DFT results

We ran r2SCAN meta-GGA on SrCaPd4Ge2 (P-6m2) and found that its electric field gradient V_zz at Sr is -7.59 ×10²¹ V/m², its electric field gradient asymmetry η at the strontium nucleus is 0.00, its modulus of the strontium nuclear quadrupole coupling e²Qq/h is 56.0 MHz, its highest Sr NQR frequency is 9.33 MHz, its electric field gradient V_zz at Ca is -2.62 ×10²¹ V/m² and its electric field gradient asymmetry η at the calcium nucleus is 0.00. We ran r2SCAN+rVV10 on Rb3GaCl6 (Cmc21) and found that its nearest-neighbour Ga–Cl distance is 2.16 Å and its nearest-neighbour Rb–Cl distance is 3.17 Å. When Y6SnTe3S2 (C2/m) is calculated with r2SCAN+rVV10, the compression modulus is 72 GPa. We ran r2SCAN meta-GGA on La2ZnIn2 (C2/m) and found that its nearest-neighbour Zn–In distance is 2.75 Å and its nearest-neighbour La–In distance is 3.33 Å.